Simulation summary

- OH-terminated amorphous SiO2 (4.1 OH nm⁻²), reaction O-H* + RuCpEt(CO)2 → O-Ru(C5H5)(CO)2* + C2H6 (RuCpEt(CO)2 = dicarbonyl(cyclopentadienyl)(ethyl)ruthenium) at a full inhibitor layer of (dimethylamino)trimethylsilane (bound by SiMe3(NMe2) + H* → SiC3H9* + C2H7N; 2.8 per nm²), less one molecule per cell,, 1.45 nm² slab cell, gas phase at 10 Pa: transition-state theory on ωB97M-V//r²SCAN+rVV10 (remark: not checked against measurements; a spectator ligand has slipped on or left its metal; one patch of a glass that a learned potential made; the slab has a lower form; with estimated vibrations) log10 of the rate constant from the adsorbed state in s⁻¹ at 250 °C -14.6